Relaxed structures from a DFT study of EtOH adsorbed on α-cristobalite SiO2(101) with 4.9 NH2 per nm²

They can include metastable forms and reference structures, such as a clean host or a free molecule. Learned potentials proposed many of the starting structures, and made any amorphous part.

A slab (C2H30N8O57Si32), relaxed in r2SCAN+rVV10 with the first 40 atoms held:
129
Lattice="12.8567 0 0 -2.0524 12.6918 0 0 0 30" pbc="T T F"
H 7.08 2.814 5
H 3.353 5.987 5
H -0.375 9.16 5
H 8.755 12.333 5
H 1.73 0.184 5.474
H 10.859 3.357 5.474
H 7.132 6.53 5.474
H 3.405 9.703 5.474
O 5.86 1.102 6.332
O 2.133 4.275 6.332
O 11.262 7.448 6.332
O 7.535 10.621 6.332
Si 6.589 2.542 6.355
Si 2.862 5.715 6.355
Si -0.866 8.888 6.355
Si 8.264 12.061 6.355
Si 2.254 0.294 6.843
O 9.267 0.518 6.773
Si 11.383 3.467 6.843
O 5.539 3.691 6.773
Si 7.656 6.64 6.843
O 1.812 6.864 6.773
Si 3.929 9.813 6.843
O 10.941 10.037 6.773
O 0 2.816 6.898
O 9.129 5.989 6.898
O 5.402 9.162 6.898
O 1.675 12.335 6.898
Si 5.232 0.017 7.345
O 2.383 1.84 7.29
Si 1.505 3.19 7.345
O 11.512 5.013 7.29
Si 10.634 6.363 7.345
O 7.785 8.186 7.29
Si 6.907 9.536 7.345
O 4.058 11.358 7.29
O 7.806 2.577 7.414
O 4.078 5.75 7.414
O 0.351 8.923 7.414
O 9.48 12.096 7.414
Si 1.647 8.065 7.847
Si 9.104 1.719 7.851
O 10.408 2.673 7.865
Si 5.376 4.893 7.853
O 6.682 5.845 7.865
O 2.954 9.016 7.867
Si 10.777 11.238 7.853
O -0.774 12.191 7.865
O 5.276 0.65 8.823
O 1.535 3.827 8.826
O 10.672 7.004 8.822
O 6.943 10.171 8.825
O 1.427 7.493 9.345
O 8.903 1.153 9.351
O 5.174 4.336 9.357
O 10.575 10.672 9.353
Si 4.67 0.407 10.293
O 0.168 2.174 10.337
Si 0.949 3.589 10.305
O 9.32 5.345 10.335
Si 10.08 6.771 10.299
O 5.598 8.492 10.329
Si 6.346 9.927 10.3
O 1.836 11.683 10.314
O 3.639 1.603 10.627
O 9.052 7.962 10.65
O 5.313 11.117 10.648
O -0.069 4.789 10.67
Si 2.018 7.672 10.835
Si 9.468 1.319 10.859
Si 5.744 4.497 10.864
O 3.483 7.016 10.946
Si -1.714 10.838 10.86
O 10.944 0.68 10.98
O 7.225 3.872 10.971
O -0.24 10.194 10.977
O 9.576 2.87 11.306
O 5.824 6.041 11.338
O 2.123 9.217 11.288
O -1.604 12.39 11.303
O 5.864 0.428 11.38
Si 12.464 1.08 11.392
O 2.157 3.609 11.379
Si 8.745 4.258 11.39
O 11.291 6.806 11.371
Si 4.992 7.435 11.399
O 7.542 9.958 11.387
Si 1.281 10.6 11.381
Si 3.454 2.723 11.787
Si -0.278 5.927 11.808
Si 8.846 9.09 11.804
Si 5.119 12.254 11.797
O 8.477 0.522 11.862
O 4.771 3.666 11.862
O 1.042 6.884 11.881
O 10.153 10.048 11.874
N 1.506 11.252 12.939
N -0.176 1.735 12.954
N 8.961 4.915 12.952
N 5.105 8.125 12.952
H 5.082 9.142 13.001
H -0.365 2.725 13.087
H 8.759 5.903 13.079
H 1.313 12.241 13.078
H 3.55 5.42 13.202
N 3.195 1.973 13.296
N -0.519 5.222 13.34
N 8.59 8.35 13.318
N 4.882 11.524 13.316
H 2.221 1.884 13.568
H 11.363 5.094 13.591
H 1.976 6.961 13.61
H 7.622 8.249 13.602
H 3.915 11.391 13.588
H 12.333 1.21 13.743
H 8.603 4.391 13.738
H 4.466 7.763 13.654
H 1.191 10.719 13.736
H 3.777 2.221 14.079
H 0.016 5.565 14.125
H 9.176 8.608 14.096
H 5.456 11.802 14.095
C 3.105 5.493 14.2
H 2.331 4.716 14.261
O 2.527 6.789 14.387
H 4.619 4.299 15.144
H 4.942 6.033 15.184
C 4.155 5.28 15.262
H 3.717 5.343 16.259

A slab (C2H30N8O57Si32), relaxed in r2SCAN+rVV10 with the first 40 atoms held:
129
Lattice="12.8567 0 0 -2.0524 12.6918 0 0 0 30" pbc="T T F"
H 7.08 2.814 5
H 3.353 5.987 5
H -0.375 9.16 5
H 8.755 12.333 5
H 1.73 0.184 5.474
H 10.859 3.357 5.474
H 7.132 6.53 5.474
H 3.405 9.703 5.474
O 5.86 1.102 6.332
O 2.133 4.275 6.332
O 11.262 7.448 6.332
O 7.535 10.621 6.332
Si 6.589 2.542 6.355
Si 2.862 5.715 6.355
Si -0.866 8.888 6.355
Si 8.264 12.061 6.355
Si 2.254 0.294 6.843
O 9.267 0.518 6.773
Si 11.383 3.467 6.843
O 5.539 3.691 6.773
Si 7.656 6.64 6.843
O 1.812 6.864 6.773
Si 3.929 9.813 6.843
O 10.941 10.037 6.773
O 0 2.816 6.898
O 9.129 5.989 6.898
O 5.402 9.162 6.898
O 1.675 12.335 6.898
Si 5.232 0.017 7.345
O 2.383 1.84 7.29
Si 1.505 3.19 7.345
O 11.512 5.013 7.29
Si 10.634 6.363 7.345
O 7.785 8.186 7.29
Si 6.907 9.536 7.345
O 4.058 11.358 7.29
O 7.806 2.577 7.414
O 4.078 5.75 7.414
O 0.351 8.923 7.414
O 9.48 12.096 7.414
Si 1.647 8.065 7.849
Si 9.104 1.719 7.851
O 10.408 2.673 7.866
Si 5.376 4.893 7.854
O 6.682 5.845 7.865
O 2.954 9.016 7.867
Si 10.777 11.238 7.852
O -0.774 12.191 7.865
O 5.277 0.649 8.824
O 1.535 3.827 8.825
O 10.672 7.003 8.823
O 6.944 10.176 8.823
O 1.428 7.495 9.348
O 8.901 1.154 9.351
O 5.174 4.34 9.359
O 10.573 10.672 9.353
Si 4.67 0.405 10.293
O 0.162 2.175 10.334
Si 0.946 3.588 10.303
O 9.319 5.344 10.338
Si 10.081 6.77 10.3
O 5.598 8.49 10.314
Si 6.344 9.926 10.295
O 1.836 11.681 10.314
O 3.641 1.602 10.627
O 5.309 11.114 10.649
O -0.068 4.792 10.665
O 9.052 7.962 10.65
Si 2.017 7.672 10.841
Si 9.465 1.319 10.859
Si 5.74 4.502 10.868
Si -1.718 10.839 10.861
O 10.941 0.68 10.979
O 7.221 3.875 10.976
O 3.483 7.019 10.953
O -0.243 10.195 10.978
O 9.571 2.869 11.309
O 5.823 6.046 11.341
O 2.118 9.217 11.295
O -1.607 12.391 11.302
O 5.863 0.426 11.381
Si 12.46 1.081 11.39
O 2.152 3.604 11.377
Si 8.742 4.259 11.393
O 11.292 6.806 11.372
Si 4.994 7.443 11.396
O 7.538 9.955 11.384
Si 1.277 10.6 11.383
Si 3.452 2.721 11.787
Si -0.278 5.925 11.807
Si 8.844 9.09 11.803
Si 5.118 12.252 11.797
O 8.476 0.52 11.862
O 4.763 3.672 11.863
O 1.044 6.879 11.887
O 10.149 10.05 11.874
N 5.119 8.148 12.941
N 1.5 11.258 12.939
N -0.181 1.737 12.952
N 8.959 4.917 12.955
H 5.102 9.165 12.982
H -0.376 2.726 13.084
H 8.757 5.906 13.08
H 1.304 12.246 13.074
H 3.144 5.159 13.248
N 3.188 1.978 13.297
N -0.53 5.212 13.333
N 8.586 8.35 13.317
N 4.882 11.525 13.318
H 2.215 1.899 13.575
H 11.349 5.092 13.582
H 2.03 6.978 13.636
H 4.474 7.792 13.641
H 7.616 8.251 13.598
H 3.916 11.389 13.592
H 12.329 1.21 13.741
H 8.597 4.395 13.741
H 1.181 10.726 13.736
H 3.782 2.207 14.077
H 0.01 5.529 14.124
H 9.169 8.611 14.096
H 5.459 11.8 14.096
C 3.04 5.453 14.296
O 2.638 6.825 14.373
H 5.149 5.844 14.534
H 2.272 4.808 14.745
C 4.351 5.288 15.029
H 4.643 4.237 15.052
H 4.262 5.644 16.056

A slab (C2H30N8O57Si32), relaxed in r2SCAN+rVV10 with the first 40 atoms held:
129
Lattice="12.8567 0 0 -2.0524 12.6918 0 0 0 30" pbc="T T F"
H 7.08 2.814 5
H 3.353 5.987 5
H -0.375 9.16 5
H 8.755 12.333 5
H 1.73 0.184 5.474
H 10.859 3.357 5.474
H 7.132 6.53 5.474
H 3.405 9.703 5.474
O 5.86 1.102 6.332
O 2.133 4.275 6.332
O 11.262 7.448 6.332
O 7.535 10.621 6.332
Si 6.589 2.542 6.355
Si 2.862 5.715 6.355
Si -0.866 8.888 6.355
Si 8.264 12.061 6.355
Si 2.254 0.294 6.843
O 9.267 0.518 6.773
Si 11.383 3.467 6.843
O 5.539 3.691 6.773
Si 7.656 6.64 6.843
O 1.812 6.864 6.773
Si 3.929 9.813 6.843
O 10.941 10.037 6.773
O 0 2.816 6.898
O 9.129 5.989 6.898
O 5.402 9.162 6.898
O 1.675 12.335 6.898
Si 5.232 0.017 7.345
O 2.383 1.84 7.29
Si 1.505 3.19 7.345
O 11.512 5.013 7.29
Si 10.634 6.363 7.345
O 7.785 8.186 7.29
Si 6.907 9.536 7.345
O 4.058 11.358 7.29
O 7.806 2.577 7.414
O 4.078 5.75 7.414
O 0.351 8.923 7.414
O 9.48 12.096 7.414
Si 9.106 1.72 7.848
Si 5.377 4.894 7.848
Si 1.648 8.064 7.85
O 10.409 2.675 7.865
O 6.681 5.846 7.866
O 2.954 9.016 7.864
Si 10.777 11.238 7.85
O -0.775 12.191 7.866
O 5.244 0.637 8.843
O 1.53 3.836 8.818
O 10.675 7.001 8.823
O 6.962 10.162 8.828
O 8.916 1.147 9.344
O 1.436 7.481 9.341
O 10.56 10.671 9.348
O 5.182 4.327 9.35
Si 4.672 0.355 10.329
O 0.212 2.149 10.339
Si 0.952 3.586 10.296
O 9.325 5.331 10.328
Si 10.091 6.756 10.301
O 5.583 8.493 10.311
Si 6.365 9.909 10.3
O 1.874 11.616 10.322
O 3.631 1.528 10.746
O -0.093 4.755 10.669
O 9.056 7.941 10.657
O 5.353 11.108 10.657
Si 9.488 1.312 10.848
Si 5.77 4.492 10.848
Si 2.035 7.635 10.836
Si -1.707 10.817 10.847
O 3.507 6.976 10.913
O -0.234 10.176 10.927
O 10.966 0.673 10.971
O 7.24 3.843 10.962
O 9.602 2.862 11.296
O 2.188 3.642 11.336
O 5.879 6.038 11.312
O 2.174 9.185 11.267
O -1.585 12.365 11.31
O 5.873 0.398 11.415
Si 12.488 1.06 11.387
Si 8.759 4.242 11.383
O 11.297 6.789 11.374
Si 5.008 7.404 11.362
O 7.55 9.928 11.399
Si 1.278 10.532 11.386
O 8.488 0.525 11.843
Si 3.464 2.754 11.788
Si -0.265 5.91 11.803
Si 8.863 9.069 11.809
Si 5.14 12.233 11.806
O 4.778 3.696 11.855
O 1.056 6.845 11.858
O 10.167 10.029 11.866
N 8.962 4.893 12.947
N 5.152 8.075 12.928
N -0.143 1.706 12.953
H 4.787 9.018 13.043
N 1.297 11.051 12.999
H -0.308 2.701 13.087
H 8.769 5.883 13.078
N -0.507 5.185 13.33
N 8.615 8.345 13.331
N 4.868 11.487 13.312
H 0.685 11.803 13.278
N 3.21 2.144 13.383
H 2.269 1.759 13.47
H 2.177 11.117 13.49
H 11.372 5.037 13.561
H 7.65 8.265 13.626
H 12.339 1.191 13.737
H 8.598 4.364 13.727
H 4.837 7.504 13.7
H 6.215 2.837 13.848
H 5.685 11.135 13.793
H 4.283 12.027 13.952
H 3.283 2.875 14.083
H -0.016 5.583 14.116
H 9.226 8.579 14.098
H 4.462 0.989 14.17
H 7.497 1.688 14.243
C 6.731 2.338 14.671
O 5.078 0.532 14.788
H 7.224 3.099 15.286
C 5.755 1.541 15.523
H 5.026 2.216 15.993
H 6.283 1.032 16.333
